DFT results

With r2SCAN with HSE06 band edges, we obtain for interstitial N in MgZn7Se8 [F-43m] (an ordered alloy, in the growth that favours it most, with chemical potentials relative to the elements of -1.03 eV for N) (remark: a lower state may be missing; not checked against measurements) a ΔE_f(q = +3) with the Fermi energy at the VBM of 4.43 eV, a ΔE_f(q = +2) with the Fermi energy at the VBM of 4.29 eV, a ΔE_f(q = +1) with the Fermi energy at the VBM of 3.78 eV, a ΔE_f(q = 0) with the Fermi energy at the VBM of 4.43 eV, a ΔE_f(q = -1) with the Fermi energy at the VBM of 6.13 eV and a ΔE_f(q = -2) with the Fermi energy at the VBM of 9.14 eV. With r2SCAN+rVV10//rev-vdW-DF2, we obtain for the elementary step HCOOH* → HCO* + OH* over Ru(0001) in the presence of 2.0 preadsorbed CH2CHCHCH2 species per nm² (cell cross-section 1.02 nm^2) (remark: the same calculation in rev-vdW-DF2 missed its lab check on clean surfaces' barriers) an energy barrier for the surface reaction from the adsorbed initial state of 0.29 eV and a coverage-induced shift of the transition-state energy from its clean-surface value, both relative to the gas phase of 0.10 eV. Calculations on the reaction Rh(EtCp)(cod)* + O* → Rh(cod)* + cyclo[C(CH2CH3)(O)CHCHCHCH]* on Rh(111) precovered with 7.6 O per nm² (1.57 nm² cell, cod: 1,5-cyclooctadiene) with harmonic transition-state theory on r2SCAN+rVV10//rev-vdW-DF2 (remark: the same calculation in rev-vdW-DF2 missed its lab check on clean surfaces' barriers; includes a transfer of charge that depends on the cell, and is probably overstated; the layer has a lower arrangement that the search missed; the barrier may be too high, as the path starts above the reactants' lowest state; the layer rearranges into a higher form than its reference, and a lower one may exist; the search may have missed a lower arrangement of the layer; the barrier may be too low, as DFT didn't follow the whole path; a lower path may have been missed; DFT didn't follow the whole path; the slab's lower magnetic state isn't used; may be too fast, as any rise to the separated fragments isn't counted) yield a common logarithm of the rate constant of the forward reaction in s⁻¹ per site, at 200 °C and unit coverages of -12.3, a common logarithm of the rate constant of the forward reaction in s⁻¹ per site, at 300 °C and unit coverages of -8.0 and a common logarithm of the rate constant of the forward reaction in s⁻¹ per site, at 400 °C and unit coverages of -4.9. Calculations on the reaction O-H* + SiH3(NiPr2) → O-SiH3* + HNiPr2 (first ligand exchange) on TiN(111), with a full layer of O in the places of the next N, and H on one O in three (periodic surface cell, 0.93 nm²) with r2SCAN+rVV10 yield a bond distance of the new Si-O bond in the product state of 1.66 angstrom. Calculations on the reaction GeH3SiH3(g) → GeH3* + SiH3* (dissociative adsorption) at the two atoms of one dimer (bare Si and bare Si) on otherwise hydrogen-terminated Si(001)-2×1 surface (slab area 2.36 nm² per cell) with rev-vdW-DF2//r2SCAN+rVV10 (remark: r2SCAN+rVV10 missed its lab check on barriers; a lower path may exist) yield an activation energy from the adsorbed state of 0.85 eV, an E(TS) − E(separated reactants) of 0.29 eV, a backward energy barrier of 2.83 eV and an overall energy barrier (largest rise from any state to a subsequent one) of 0.85 eV. With r²SCAN, we obtain for heavily doped InAs (F-43m) with 1.56% substitution of As by P ([P] = 2.8×10²⁰ cm⁻³) (neutral dopant in a periodic supercell, lattice parameters fixed at undoped r2SCAN+rVV10 values, -43m site symmetry) (remark: not checked against measurements) a mean NN distance d_NN of P of 2.571 angstrom, an off-site displacement of the phosphorus atom of 0.00 angstrom and a mean radius R_1 of the replaced atom's first coordination shell in the dopant-free host of 2.634 angstrom. With PBEsol, we obtain for the band of the umbrella of CH3 bonded to N (mixed with the antisymmetric deformation of CH3 bonded to N; 7 modes per cell) at the reacting site after the step Hf(NMe2)4 → Hf(NMe2)3* + NMe2* on uncovered GaN(10-10) (supercell cross-section 1.0 nm²) (remark: the product may have lower forms) a harmonic band position averaged over modes with intensities as weights of 1362 cm⁻¹. With HSE06 ΔSCF on r2SCAN+rVV10 geometries, we obtain for a surface Ti atom (bonded to 5 O, and to Cl of the adsorbate; 0.8 Å below the adsorbate-free surface's top heavy atom; one of 2 alike) beside intact adsorbed SiH2Cl2 on clean anatase TiO2(101) (coverage 0.86 × 10¹⁴ cm⁻²) (remark: its lab check passed, but had no case like this; its calibration, in a metal, may not carry over; at best metastable, as a reacted form is lower; less sure for a transition metal in a compound) a binding energy E_b of the titanium 2p3/2 level with respect to the vacuum level of the surface without adsorbates (calibrated to one measured line) of 463.53 eV. Calculations on Ti on Y's site in cubic Y2O3 [Ia-3] (on the Y site with 6 O neighbours at a mean 2.28 Å, net spin 0 μB at charge +1 and 1 μB at charge 0) with HSE06 (remark: the host also self-traps holes; such values missed their lab check) yield an emission FWHM at 0 K for hole capture in charge state 0 of 0.63 eV. Calculations on Zr substituting for Al (Zr_Al) in α-aluminum oxide (overall spin moment 0 μB when the defect charge is +1, 1 μB when it is 0) with HISS (remark: the carrier changes its orbital on the way; such barriers missed their lab check, and real ones can be far lower) yield an electron capture barrier from Marcus theory (initial charge state +1) of 0.46 eV. With LDA + Kubo-Greenwood on PBEsol geometries, we obtain for Ru36Ta54N10 in the amorphous state (rapidly cooled from the melt, vibrations excluded) (remark: the same calculation in r2SCAN missed its lab check on glasses; a learned potential made the glass) a zero-temperature resistivity of 153 uOhm cm. Calculations on a Hf–Mg defect pair (Hf_In–Mg_In) in bixbyite indium(III) oxide [Ia-3] (ground-state configuration in each charge state) with HSEsol (remark: the supercell may bias an open shell's anisotropy; not checked against measurements) yield a minimum dE_f/dε over defect orientations for biaxial tensile strain in the (001) plane, q = +1, E_F at the VBM of 15 meV/%, an upper bound over defect orientations of the formation energy change per unit tensile biaxial strain in the (001) plane, charge +1, Fermi level at VBM of 100 meV/%, a rate of change of the formation energy with uniaxial-stress tensile strain along [110], q = +1, Fermi energy at the valence band edge, lowest value over orientations of 4 meV/% and an upper limit over orientations of the formation energy vs. tensile strain slope, uniaxial stress along [110], charge +1, Fermi energy at the valence band edge of 45 meV/%. With RPBE ΔSCF on r2SCAN+rVV10 geometries, we obtain for an N atom (bonded to 2 C and Si) of intact adsorbed SiH(NMe2)3 on clean, distorted cubic TaN(100) surface (coverage 0.65 × 10¹⁴ cm⁻²) (remark: not checked against measurements; the thin slab distorts; the surface is metastable, as it has a lower form; the slab is probably too thin, so it may be 0.4 eV off; the hole is probably overscreened in this small cell) a work-function-corrected N 1s BE shift (adsorbate-free surface Φ added) relative to N coordinated to 2 C and one Si in tris(dimethylamino)silane (TDMAS) vapor of -1.13 eV. With B3LYP-D4/C-PCM, we obtain for the first transition state in the aqueous cleavage of the Si-C bond of Si(OH)2F-CH3 (a cluster model of a low-k organosilicate) by NH2O⁻ (3 further explicit waters, etchant at 1 mol/L, associative path; at this point: Si-O forms) a Si–C distance to the leaving group of 1.853 angstrom, an imaginary frequency magnitude of 58 cm⁻¹, a r(Si–O, forming) of 2.655 angstrom and a ∠(incoming group···central atom–leaving group) of 80 deg. Calculations on Ru substituting for Zn (Ru_Zn) in zinc(II) oxide (spin magnetic moments of 4 and 5 μB in charge states +2 and +1, respectively, metastable in charge state +2) with DD-r2SCAN yield a (2+/1+) thermodynamic transition level above the valence band edge of 1.32 eV and a (2+/1+) thermodynamic transition level below the conduction band edge of 2.03 eV. Calculations on O interstitial in amorphous In-Ga-Zn-O (In:Ga:Zn = 1:1:2) (site whose q = 0 relaxed structure is a peroxide, cation distances 1.97 Å (Ga) and 2.05 Å (Ga) for one O, 1.92 Å (Ga) and 1.95 Å (Zn) for the other) with DD-PBE0 (remark: a learned potential made the glass; not checked against measurements, and a related check on crystals missed; a single hole may be bound too weakly; one site in one model; includes a lasting rearrangement of the glass; a lower form of another sort isn't counted) yield an effective correlation energy U_eff of -1.19 eV. With optB88-vdW//rev-vdW-DF2, we obtain for the reaction Sc(cyclo[CCHCHCHCH])CpCl* → ScCpCl* + cyclo[CCHCHCHCH]* on Sc/Si-terminated ScSi(010) (axes c < a < b) (remark: this method puts whole depositions too far uphill) a reaction energy at infinite separation of the adsorbed species of 0.93 eV. Calculations on a C atom (bonded to O, and to O and Hf of the surface) of intact adsorbed CO on bare monoclinic HfO2(001) (coverage 0.95 per nm²) with PBEsol ΔSCF on r2SCAN+rVV10 geometries (remark: its lab check passed, but had no case like this; the surface is metastable, as it has a lower form; a bond of the surface opens; less sure, as electrons probably drifted into a level that the hole pulls down) yield a binding energy E_b of the carbon 1s level with respect to the vacuum level of the surface without adsorbates (calibrated to one measured line) of 293.12 eV. With harmonic transition-state theory on RPBE//rev-vdW-DF2, we obtain for the reaction Al(CH3CH(CH2)CH3)3* → Al(CH3CH(CH2)CH3)2* + CH3CH(CH2)CH3* on Al-terminated RuAl(100) precovered with 1.9 Me-amd per nm² (1.61 nm² cell, Me-amd: N,N'-dimethylacetamidinate) (remark: the barrier may be far too high, as the path may not begin at the reactant's lowest pose; the saddle has no imaginary mode on a rigid slab; may be too fast, as any rise to the separated fragments isn't counted; the reactant is unbound in this method, so this means little) a base-10 logarithm of the forward reaction rate constant in s⁻¹ at 200 °C of 13.0, a base-10 logarithm of the forward reaction rate constant in s⁻¹ at 300 °C of 13.1 and a base-10 logarithm of the forward reaction rate constant in s⁻¹ at 400 °C of 13.1. Calculations on Ga substituting for C (Ga_C) in tantalum monocarbide [Fm-3m] with r²SCAN yield a QTAIM atomic charge q(Ga) of -1.00 e, an atomic magnetic moment of gallium of 0 μ_B, a relaxation volume of 11.7 Å^3 and a shortest Ga-Ta interatomic distance of 2.42 angstrom. Calculations on substitutional Li (Li_C) in cubic diamond (carbon) (charge -2, spin 1/2, about C3v symmetry, nucleus: C with 4 C at 1.53 to 1.55 Å, 2.4 Å from the atom with the most spin, mean of 3 alike) with HSE06 yield a smallest-magnitude principal value of the ¹³C hyperfine tensor of 23.6 MHz, an intermediate-magnitude principal value of the ¹³C hyperfine tensor of 23.9 MHz, a largest-magnitude principal value of the ¹³C hyperfine tensor of 36.3 MHz and a core-polarization contribution to the ¹³C isotropic hyperfine coupling constant of -3.99 MHz. Calculations on an O atom (bonded to 1 Ga and 2 Zn; 3.53 Å from the defect) at an O vacancy with one H 2.5 Å away (charge -1; as H on metal; the missing O was bonded to 1 Ga and 3 Zn; the metals nearest to the vacant site are Ga at 1.6 Å, Zn at 1.6 Å, Zn at 1.7 Å, Zn at 2.5 Å and Ga at 3.2 Å) in gallium zinc oxide (amorphous, 1 Ga per 5 Zn) with HSE06 on r2SCAN geometries (remark: such values missed their lab check; a learned potential made the glass; metals trap two of the electrons, and in HSE06 such forms are almost never as stable as charge +1) yield a ¹⁷O quadrupole coupling constant (C_Q) of 3.83 MHz. Calculations on Ba substituting for Sr (Ba_Sr) in Aurivillius-phase SBT [Cmc2_1] with HSE06 (remark: a further charge may be stable) yield a stable dopant charge state q (the only one) of 0.00 e. With r²SCAN, we obtain for an O atom (bonded to 3 In and 1 Zn; 3.24 Å from the defect) at interstitial H (charge +1; as a hydroxyl; nearest metals Zn at 2.4 Å, In at 2.5 Å, Zn at 2.7 Å, In at 2.8 Å and Ga at 2.8 Å) in amorphous phase of In-Ga-Zn-O with 3:1:2 cation stoichiometry (remark: such values missed their lab check; a learned potential made the glass) a ¹⁷O quadrupole coupling constant (C_Q) of -1.55 MHz and an asymmetry parameter η of the electric field gradient tensor of 0.65.